{"formula": "Fe2(OH)2F4·3H2O", "sg": "C2", "xc": "r²SCAN+U+rVV10", "cell volume per atom [Å3/atom]": 9.6}
{"formula": "cubic intermetallic VCrIr6", "sg": "Fm-3m", "case": "double counting: fixed, kelvin: 600", "xc": "PBEsol+DMFT at 600 K with a fixed double counting", "proportion of states on the magnetic ions at the poorer edge of the DMFT band gap, defined as 0 if the gap is absent or set by a broad band [%]": 0.0}
{"formula": "KMgP", "sg": "P4/nmm", "xc": "GGA-PBE", "cell volume per atom [Å3/atom]": 25.4}
{"formula": "orthorhombic yttrium iridium boride YIr2B2", "sg": "Fddd", "xc": "r²SCAN", "net spin moment [μB per atom]": 0.00}
{"formula": "Sr2GeS4", "sg": "P21/m", "xc": "r²SCAN", "cell volume per atom [Å3/atom]": 25.4}
{"formula": "rhombohedral thallium mercury oxide Tl2HgO2", "sg": "R-3m", "xc": "r²SCAN+rVV10", "cell volume per atom [Å3/atom]": 22.4}
{"formula": "tetragonal intermetallic Gd2Mg7Ru", "sg": "P4/mmm", "xc": "r²SCAN", "remark": "the magnetic order is undecided", "net spin moment [μB per atom]": 1.42}
{"formula": "monoclinic Mg2AsN3", "sg": "Cc", "xc": "r²SCAN", "formation energy [eV per atom]": -0.63}
{"formula": "orthorhombic rubidium beryllium gold sulfide RbBeAuS2", "sg": "Fmmm", "xc": "HSEsol", "calculated lowest direct bandgap [eV]": 3.31, "calculated E_g (with SOC) [eV]": 2.69, "crystallographic density D_x [g/cm3]": 5.06, "energy relative to competing phases [meV atom⁻¹]": 45}
{"formula": "Li3AsO4", "sg": "Pmn21", "xc": "GGA-PBE", "net spin moment [μB per atom]": 0.00}
{"formula": "CsMoCl4", "sg": "Cmcm", "xc": "r²SCAN+rVV10", "net spin moment [μB per atom]": 0.00}
{"formula": "monoclinic lithium chromium technetium oxide LiCrTcO4", "sg": "P21", "xc": "r²SCAN+U", "net spin moment [μB per atom]": 0.00}
{"formula": "triclinic Li5Mn2O2F8", "sg": "P1", "xc": "r²SCAN+U", "formation energy [eV per atom]": -2.75}
{"formula": "MnCuBe2", "sg": "Fm-3m", "xc": "r²SCAN", "cell volume per atom [Å3/atom]": 10.2}
{"formula": "hexagonal intermetallic Li3OsIr2", "sg": "P63/mmc", "xc": "r²SCAN", "cell volume per atom [Å3/atom]": 13.4}
{"formula": "monoclinic sodium zinc titanium oxide Na2ZnTiO4", "sg": "C2", "xc": "r²SCAN", "formation energy [eV per atom]": -2.38}